With r2SCAN meta-GGA, we obtain for HfTaC2 (space group R-3m, #166) a root-mean-square Fermi speed ⟨v_F²⟩^(1/2) of 8.30 10⁵ m/s, a plasma frequency along the a axis of 6.30 eV, a b-axis plasma energy ħω_p of 6.30 eV and an ωp,c of 6.67 eV.
Calculations on Zr4AlC3 (space group P63/mmc) with r2SCAN meta-GGA yield a root-mean-square Fermi speed ⟨v_F²⟩^(1/2) of 5.47 10⁵ m/s, a plasma frequency along the a axis of 3.60 eV, a b-axis plasma energy ħω_p of 3.60 eV and an ωp,c of 1.66 eV.
With r2SCAN meta-GGA, we obtain for Ba4TiNb9O18 (space group P4/mmm, #123) a root-mean-square Fermi speed ⟨v_F²⟩^(1/2) of 4.89 10⁵ m/s, a plasma frequency along the a axis of 3.21 eV, a b-axis plasma energy ħω_p of 3.21 eV and an ωp,c of 1.06 eV.
Calculations on Mg4CuIn (space group C2/c) with r2SCAN meta-GGA yield a root-mean-square Fermi speed ⟨v_F²⟩^(1/2) of 8.44 10⁵ m/s, a plasma frequency along the a axis of 5.80 eV, a b-axis plasma energy ħω_p of 4.96 eV and an ωp,c of 5.52 eV.
Calculations on Sc2PdGe (space group Fm-3m) with r2SCAN meta-GGA yield a root-mean-square Fermi speed ⟨v_F²⟩^(1/2) of 4.98 10⁵ m/s, a plasma frequency along the a axis of 4.19 eV, a b-axis plasma energy ħω_p of 4.19 eV and an ωp,c of 4.19 eV.
Calculations on Sc3ZrN4 (space group Cmmm, #65) with r2SCAN meta-GGA yield a root-mean-square Fermi speed ⟨v_F²⟩^(1/2) of 8.63 10⁵ m/s, a plasma frequency along the a axis of 5.13 eV, a b-axis plasma energy ħω_p of 4.92 eV and an ωp,c of 5.15 eV.